Within HISS, a neutral Se-on-Pt antisite (site 3 of 3) in VPt3SSe7 (Pm) (24-atom cell) is found to have a net spin magnetization integrated over the cell of 3.884 μ_B and a largest local magnetic moment (spin contribution) of 1.862 μ_B.
The (010) surface of LiNd2O3H (Immm) (5.5 Å film) was studied in DFT-PBEsol, where its surface energy γ equals 1.2 J/m^2.
Within DFT-PBEsol, a Sn substitutional on Al in hexagonal BeLa₃AlS₇ (No. 173) (site fraction 1/4) is found to have a ΔE_sub of 2.8 eV.
Within DFT (LDA), an Ag substitutional on Si in orthorhombic Ru₂Si (No. 62) (site fraction 1/8) is found to have an electronic DOS in a window of about ±0.4 eV centered on the Fermi energy of 0.914 states/eV per atom.
The (010) surface of Y2PdCuAl4 (Amm2) (8.5 Å film) was studied in DFT-HSE06, where its workfunction equals 4.0 eV.
Within DFT-r2SCAN, the rhombohedral Ti₃MoC₄ (112̄0) surface (No. 166) (slab thickness = 4.6 Å) is found to have a surface energy γ of 3.6 J/m^2.
Within DFT-PBEsol, the L12 Co₃Pd (111) surface (slab thickness = 4.1 Å) is found to have a workfunction of 5.1 eV.
orthorhombic SrPdSi₃ (No. 42) was studied in DFT-r2SCAN, where its lattice constant a equals 6.089 Å, its cell length b equals 6.093 Å, its unit-cell parameter c equals 10.03 Å, its mass per unit volume equals 4.970 g/cm3, its nearest-neighbor distance averaged over all atoms equals 2.607 Å and its Si–neighbour distance averaged over the 4 closest atoms equals 2.512 Å.
the cubic MnRhCoZn (110) surface (No. 216) (slab thickness = 4.1 Å) was studied in DFT-PBEsol, where its electronic DOS in a window of about ±0.2 eV centered on the Fermi energy equals 1.237 states/eV per atom, its electron spin polarization in an energy window around EF equals -44.06 % and its largest local magnetic moment (spin contribution) equals 3.567 μ_B.
Within HSEsol, the rhombohedral CsClF₆ (112̄0) surface (No. 148) (slab thickness = 7.9 Å) is found to have a theoretical band gap of 4.5 eV.
Within r2SCAN+SOC, the neutral H interstitial in tetragonal Pt₈Cu (No. 139) (27-atom simulation cell, Pt-rich chemical potentials) (remark: doubtful: it includes the strain energy of another functional's geometry) is found to have an E_f of 0.6 eV.
Within MACE-MPA-0 (machine-learned potential), a neutral C monovacancy in rocksalt tantalum carbide (32-atom simulation cell, C-rich chemical potentials) is found to have an E_f of 0.2 eV.
hexagonal Ti₆CoS₂ (No. 189) was studied in DFT-PBEsol, where its E_f equals -0.9 eV per atom.
Within DFT-PBEsol, a neutral Ti-on-Co antisite in Ti2CrCo (P4/mmm) (32-atom cell) is found to have an electronic DOS in a window of about ±0.4 eV centered on the Fermi energy of 1.016 states/eV per atom.
The (001) surface of CoAsTe (P213) (11.8 Å film) was studied in MACE-MPA-0 (machine-learned potential), where its surface energy γ equals 0.7 J/m^2.
Within DFT-PBEsol, a two-dimensional (2D) nanosheet of Sb₂Se₂S (remark: doubtful) is found to have a hole eff. mass (directional harmonic avg.) of 0.575 m_0.
A P substitutional on O (site 10 of 10) in orthorhombic BaTa₆O₁₆ (No. 38) (dopant: P, 6.25%) was studied in DFT (LDA), where its net spin magnetization integrated over the cell equals 0.999 μ_B and its largest local magnetic moment (spin contribution) equals 0.313 μ_B.
Within AM05, a Co substitutional on Ni (12-fold site) in monoclinic LaNi₆Cu₆ (No. 12) (site fraction 1/12) (remark: doubtful) is found to have a net spin magnetization integrated over the cell of 1.772 μ_B.
A neutral Ru vacancy (next to 2 Pt and 10 Ru) in Ru5Pt (P-62m) (36-atom cell) was studied in DFT-HSE06, where its electronic DOS in a window of about ±0.4 eV centered on the Fermi energy equals 0.722 states/eV per atom.
Within DFT-PBEsol, the tetragonal Cs₂CdGeTe₄ (100) surface (No. 121) (slab thickness = 4.5 Å) is found to have an EA of 3.6 eV.
Within SevenNet-l3i5 (machine-learned potential), monoclinic Ba₃ScAlBi₄ (No. 8) is found to have a shear modulus (VRH average) of 8.87 GPa, a VRH Young's modulus of 24.08 GPa, a highest Γ-point phonon frequency of the simulation cell of 194.3 cm-1, a mixing enthalpy with respect to C2/m Ba₃Sc₂Bi₄ and C2/m Ba₃Al₂Bi₄ of -16.43 meV atom⁻¹, a Poisson's ratio (Hill) of 0.358 and a longitudinal sound velocity vl (polycrystalline) of 2.490 km s⁻¹.
A neutral Zr monovacancy (site 2 of 2) in trigonal Pb₃Zr₂TiO₉ (No. 156) (30 atoms per supercell, pure elements as reference) was studied in DFT-HSE06 (remark: doubtful: it includes the strain energy of another functional's geometry), where its E_f equals 16.1 eV.
Ag substituting for Zn (site 1 of 2) in MgZn3Se4 (I-42m) (1 in 12) was studied in DFT-HSE06 (remark: doubtful: differences from other cells or methods may come from unequal k-meshes, smearings or other settings), where its theoretical width of the largest electronic gap close to EF equals 2.025 eV.
Within DFT-PBEsol, the rhombohedral RhNiCu₂ (112̄0) surface (No. 166) (slab thickness = 7.7 Å) is found to have a surface energy γ of 2.3 J/m^2.
Within PET-OMat-S (machine-learned potential), rhombohedral MgCd₂HgTe₄ (No. 160) is found to have an E_f of -0.5 eV per atom.
IrPd2Ge4 (P-1) was studied in DFT-PBEsol, where its volume per atom equals 16 Å^3/atom.
Within DFT-PBEsol, tetragonal CaLaCo₄P₄ (No. 123) is found to have a C13 of 97.85 GPa, a C33 of 135.3 GPa, a C44 of 93.87 GPa, a largest local magnetic moment (spin contribution) of 0.484 μ_B, a Poisson's ratio (Hill) of 0.257 and a longitudinal sound velocity vl (polycrystalline) of 5.955 km s⁻¹.
An In substitutional on Hg (site 3 of 4) in monoclinic Hg₄Zn₃Se₂Te₅ (No. 8) (site fraction 1/12) was studied in PET-OMat-S (machine-learned potential), where its ΔE_sub equals -0.5 eV.
the tetragonal Nb₈Au (100) surface (No. 139) (slab thickness = 19.3 Å) was studied in DFT-PBEsol, where its electronic DOS in a window of about ±0.2 eV centered on the Fermi energy equals 1.054 states/eV per atom.
Within MACE-MPA-0 (machine-learned potential), trigonal SrZn₂P₂ (No. 164) is found to have a volume per atom of 21 Å^3/atom.
monoclinic PdP₂S₆ (No. 5) was studied in DFT-r2SCAN, where its hole eff. mass (directional harmonic avg.) equals 0.933 m_0.
Within Stillinger-Weber (force field), orthorhombic CdHg₂Se₂Te (No. 36) is found to have a wavenumber of the lowest-lying optical phonon at the Brillouin zone centre (negative if imaginary) of 47.74 cm-1.